Computed values

compound	space group	system	theory	remark	E_f [eV per atom]	experiment
Fe4 Ga1 Ge1 Ir2	P4̄m2, No. 115	-	optB86b-vdW	doubtful: it includes the strain energy of another functional's geometry	-0.16	-
Cr2 Ru1	Fd3̄m, No. 227	-	LAK	doubtful: it includes the strain energy of another functional's geometry	0.47	-
Ni1 Pd7	Fm3̄m, No. 225	FM ordering	mBEEF	doubtful: it includes the strain energy of another functional's geometry	0.00	-
Mo3 P2	P4/mbm, No. 127	-	PET-OMat-S (machine-learned potential)	-	-0.28	-
Hf4 S8 Te2 V1	P3m1, No. 156	-	rVV10	-	-1.37	-
Au1 K1 P1 Rb1	P2₁/m, No. 11	-	hybrid DFT (HSE06)	-	-0.49	-
Ga1 Sb1 Se1 Te2	R3m, No. 160	-	DFT (LDA)	-	-0.19	-
Al1 Ga3 P1 Sb3	R3m, No. 160	-	SevenNet-l3i5 (machine-learned potential)	-	-0.18	-
Fe4 Ga1 N2 Zn1	P6̄m2, No. 187	-	DFT (r2SCAN)	-	0.07	-
P1 Pd2 Sn1 Sr1	I4mm, No. 107	-	RPA@r2SCAN	-	-0.76	-
S6 Sn1 Ti1 V1	R3, No. 146	-	rev-vdW-DF2	-	-0.91	-
Ba4 S1 Se3	Cmmm, No. 65	-	DFT-PBEsol	-	-2.09	-
TiBi	P63/mmc	started as NiAs type	hybrid DFT (HSE06)	doubtful: it includes the strain energy of another functional's geometry	-0.18	-
orpiment (arsenic(III) sulfide)	-	-	DFT (LDA)	doubtful: it includes the strain energy of another functional's geometry	-0.19	formation enthalpy = -83 kJ/mol (orpiment, single crystal, 298 K)
Se6 Te4 W5	P3̄m1, No. 164	-	DFT (r2SCAN)	doubtful: it includes the strain energy of another functional's geometry	-0.13	-
HfPt2SSe5	P3m1	-	DFT (r2SCAN)	doubtful: it includes the strain energy of another functional's geometry	-0.81	-
Ge1 Pt3 S4	Pmm2, No. 25	-	DFT (r2SCAN)	-	-0.09	-
Zr4PtIn2Ga	I4mm	-	r2SCAN+SOC	doubtful: it includes the strain energy of another functional's geometry	-0.60	-
Hf2 Pt1 S6	P3̄m1, No. 164	-	DFT (LDA)	doubtful: it includes the strain energy of another functional's geometry	-1.30	-
Sc2InO	R-3m	-	DFT-PBEsol	-	-1.79	-
Pt6In2SnSb	P-6m2	-	hybrid DFT (HSE06)	doubtful: it includes the strain energy of another functional's geometry	-0.48	-
Pt2 Ta1	Immm, No. 71	-	PET-OMat-S (machine-learned potential)	-	-0.76	-
Ba4 Ni1 P1	P2/m, No. 10	-	DFT (r2SCAN)	-	-0.43	-
Li2SrCaMg2Si2N6	C2	-	DFT (LDA)	doubtful: it includes the strain energy of another functional's geometry	-1.47	-
Cu2 La1 Si2 Y1	P3̄m1, No. 164	-	DFT-PBEsol	-	-0.68	-
NaLaZr2O6	P4/mmm	-	DFT (r2SCAN)	-	-3.48	-
B1 Ni4 Si1	P4/mmm, No. 123	-	hybrid DFT (HSE06)	-	-0.26	-
Cr3Zn	Cmmm	-	DFT-PBEsol	-	0.12	-
CrCo12Sn3	P4/mmm	-	DFT-PBEsol	doubtful	0.06	-
Ga2 S5 Sb2 Se1	C2, No. 5	-	DFT-PBEsol	-	-0.37	-
Au5Ag	P-62m	-	AM05	-	-0.02	-
Nb2ZnAl3	R-3m	-	MACE-MPA-0 (machine-learned potential)	-	-0.32	-